Calculated properties

According to r2SCAN shifted to the HSE06 gap, tetragonal Na$_2$NdHoO$_4$ [I$\bar{4}$m2, no. 119] (remark: 4f levels left out) has an optical absorption edge at 1 μm⁻¹ (direct transitions only) of 5.39 eV, a calculated absorption threshold measured from the band-gap energy of 0.10 eV, an optical absorption edge at 10 μm⁻¹ (direct transitions only) of 6.11 eV, a 589 nm absorption coefficient due to k-conserving transitions of 0.00 per μm and a limiting efficiency of a 0.5-micrometre-thick solar cell based on the direct absorption spectrum of 0.0 %. According to r2SCAN shifted to the HSE06 gap, tetragonal K$_4$AgF$_5$ [I4/m, no. 87] has an optical absorption edge at 1 μm⁻¹ (direct transitions only) of 5.68 eV, a calculated absorption threshold measured from the band-gap energy of 0.89 eV, an optical absorption edge at 10 μm⁻¹ (direct transitions only) of 7.64 eV, a 589 nm absorption coefficient due to k-conserving transitions of 0.00 per μm and a limiting efficiency of a 0.5-micrometre-thick solar cell based on the direct absorption spectrum of 0.0 %. According to r2SCAN shifted to the HSE06 gap, monoclinic PbBeSi$_2$O$_6$ [C2/c, no. 15] has an optical absorption edge at 1 μm⁻¹ (direct transitions only) of 4.89 eV, a calculated absorption threshold measured from the band-gap energy of 0.03 eV, an optical absorption edge at 10 μm⁻¹ (direct transitions only) of 5.78 eV, a 589 nm absorption coefficient due to k-conserving transitions of 0.00 per μm and a limiting efficiency of a 0.5-micrometre-thick solar cell based on the direct absorption spectrum of 0.0 %. According to r2SCAN shifted to the HSE06 gap, orthorhombic CsLiMo$_3$O$_{10}$ [Pnma, no. 62] has an optical absorption edge at 1 μm⁻¹ (direct transitions only) of 4.39 eV, a calculated absorption threshold measured from the band-gap energy of 0.22 eV, an optical absorption edge at 10 μm⁻¹ (direct transitions only) of 4.61 eV, a 589 nm absorption coefficient due to k-conserving transitions of 0.00 per μm and a limiting efficiency of a 0.5-micrometre-thick solar cell based on the direct absorption spectrum of 0.0 %. According to r2SCAN shifted to the HSE06 gap, monoclinic NaCuScCl$_6$ [C2, no. 5] has an optical absorption edge at 1 μm⁻¹ (direct transitions only) of 2.99 eV, a calculated absorption threshold measured from the band-gap energy of 0.03 eV, an optical absorption edge at 10 μm⁻¹ (direct transitions only) of 3.94 eV, a 589 nm absorption coefficient due to k-conserving transitions of 0.00 per μm and a limiting efficiency of a 0.5-micrometre-thick solar cell based on the direct absorption spectrum of 2.7 %. According to r2SCAN shifted to the HSE06 gap, K-dawsonite (potassium aluminum hydroxycarbonate) has an optical absorption edge at 1 μm⁻¹ (direct transitions only) of 7.89 eV, a calculated absorption threshold measured from the band-gap energy of 0.67 eV, an optical absorption edge at 10 μm⁻¹ (direct transitions only) of 8.01 eV, a 589 nm absorption coefficient due to k-conserving transitions of 0.00 per μm and a limiting efficiency of a 0.5-micrometre-thick solar cell based on the direct absorption spectrum of 0.0 %. According to r2SCAN+rVV10 shifted to the HSE06 gap, trigonal AlSiS$_3$ [P$\bar{3}$1m, no. 162] has an optical absorption edge at 1 μm⁻¹ (direct transitions only) of 3.56 eV, a calculated absorption threshold measured from the band-gap energy of 0.46 eV, an optical absorption edge at 10 μm⁻¹ (direct transitions only) of 3.89 eV, a 589 nm absorption coefficient due to k-conserving transitions of 0.00 per μm and a limiting efficiency of a 0.5-micrometre-thick solar cell based on the direct absorption spectrum of 1.3 %. According to r2SCAN+rVV10 shifted to the HSE06 gap, C11H10BrF3N2O3S [P-1] has an optical absorption edge at 1 μm⁻¹ (direct transitions only) of 5.11 eV, a calculated absorption threshold measured from the band-gap energy of 0.07 eV, an optical absorption edge at 10 μm⁻¹ (direct transitions only) of 5.55 eV, a 589 nm absorption coefficient due to k-conserving transitions of 0.00 per μm and a limiting efficiency of a 0.5-micrometre-thick solar cell based on the direct absorption spectrum of 0.0 %. According to r2SCAN+rVV10 shifted to the HSE06 gap, triclinic C$_{19}$H$_{18}$OS [P$\bar{1}$, no. 2] has an optical absorption edge at 1 μm⁻¹ (direct transitions only) of 3.16 eV, a calculated absorption threshold measured from the band-gap energy of 0.07 eV, an optical absorption edge at 10 μm⁻¹ (direct transitions only) of 3.17 eV, a 589 nm absorption coefficient due to k-conserving transitions of 0.00 per μm and a limiting efficiency of a 0.5-micrometre-thick solar cell based on the direct absorption spectrum of 2.5 %. According to r2SCAN+U+rVV10 shifted to the HSE06 gap, rhombohedral Cs$_3$K$_3$MnBr$_8$ [R$\bar{3}$m, no. 166] has an optical absorption edge at 1 μm⁻¹ (direct transitions only) of 5.12 eV, a calculated absorption threshold measured from the band-gap energy of 0.65 eV, an optical absorption edge at 10 μm⁻¹ (direct transitions only) of 5.91 eV, a 589 nm absorption coefficient due to k-conserving transitions of 0.00 per μm and a limiting efficiency of a 0.5-micrometre-thick solar cell based on the direct absorption spectrum of 0.0 %. At the r2SCAN shifted to the HSE06 gap level, monoclinic In$_2$Ti$_2$O$_7$ [C2/m, no. 12] shows an optical absorption edge at 1 μm⁻¹ (direct transitions only) of 4.96 eV, a calculated absorption threshold measured from the band-gap energy of 0.10 eV, an optical absorption edge at 10 μm⁻¹ (direct transitions only) of 5.09 eV, a 589 nm absorption coefficient due to k-conserving transitions of 0.00 per μm and a limiting efficiency of a 0.5-micrometre-thick solar cell based on the direct absorption spectrum of 0.0 %. According to r2SCAN+rVV10 shifted to the HSE06 gap, trigonal KErMgCl$_6$ [P$\bar{3}$1c, no. 163] (remark: 4f levels left out) has an optical absorption edge at 1 μm⁻¹ (direct transitions only) of 6.97 eV, a calculated absorption threshold measured from the band-gap energy of 0.07 eV, an optical absorption edge at 10 μm⁻¹ (direct transitions only) of 7.06 eV, a 589 nm absorption coefficient due to k-conserving transitions of 0.00 per μm and a limiting efficiency of a 0.5-micrometre-thick solar cell based on the direct absorption spectrum of 0.0 %.